Computed values

crystal  symmetry  theory  volume [Å³/atom]
ZrMoGe  Pnma, #62  r2SCAN  17.5